ωB97M-V//ωB97X-D3(BJ) predicts that the gas-phase dissociation Hf(OtBu)3⁺ → Hf(OtBu)2 + OtBu⁺ (rearranged) (remark: not checked against measurements) has a D(0 K) of 5.12 eV.
ωB97M-V//ωB97X-D3(BJ) predicts that the gas-phase dissociation OtBu⁺ (rearranged) → Me2CO⁺ + CH3 (parent molecule: tert-butoxyl radical) (remark: not checked against measurements) has a D(0 K) of 3.82 eV.
ωB97M-V//ωB97X-D3(BJ) gives Pt(CO)₂(PF₃)⁻(g) → Pt(CO)₂⁻(g) + PF₃(g) (remark: not checked against measurements) a D(0 K) of 1.56 eV.
ωB97M-V//ωB97X-D3(BJ) predicts that AsH(SiH₃)⁻(g) → AsH(g) + SiH₃⁻(g) (remark: not checked against measurements) has a D(0 K) of 2.90 eV.
ωB97M-V//ωB97X-D3(BJ) predicts that the gas-phase reaction SnH(CF₃)⁻ → Sn(CF₃)⁻ + H (remark: not checked against measurements) has a D(0 K) of 2.68 eV.
ωB97M-V//ωB97X-D3(BJ) gives the gas-phase dissociation ZrCp2Me2⁺ → ZrCp2Me + CH3⁺ (remark: not checked against measurements) a D(0 K) of 4.67 eV.
ωB97M-V//ωB97X-D3(BJ) gives the gas-phase dissociation MoCl4(OtBu)⁻ → MoCl3(OtBu) + Cl⁻ (remark: not checked against measurements) a D(0 K) of 2.30 eV.
ωB97M-V//ωB97X-D3(BJ) predicts that Rh(C₂H₄)(CO)⁻(g) → Rh(C₂H₄)⁻(g) + CO(g) (remark: not checked against measurements; unsure, as CCSD(T) disagrees; spin-contaminated) has a D(0 K) of 2.61 eV.
ωB97M-V//ωB97X-D3(BJ) predicts that the gas-phase dissociation AlMe3(CO)⁻ → AlMe2(CO) + CH3⁻ (remark: not checked against measurements) has a D(0 K) of 3.56 eV.
ωB97M-V//ωB97X-D3(BJ) gives the gas-phase dissociation ZnMe(SiCl3)⁺ → ZnMe + SiCl3⁺ (remark: not checked against measurements) a D(0 K) of 1.93 eV.
ωB97M-V//ωB97X-D3(BJ) gives removal of a neutral C₂H₄ fragment from Fe(C₂H₄)(CO)₃⁺ in vacuum to leave Fe(CO)₃⁺ (remark: not checked against measurements; far from the other functionals; a ground state's spin is unsure) a D(0 K) of 1.27 eV.
ωB97M-V//ωB97X-D3(BJ) gives the gas-phase reaction ZrClBr₃⁻ → ZrBr₃⁻ + Cl (remark: not checked against measurements; a ground state's spin is unsure) a D(0 K) of 5.15 eV.